DFT results

Task: estimate the r²SCAN result for orthorhombic Nb(BF4)F4 (space group Imm2, no. 44).
Answer: calculated energy gap 5.6 eV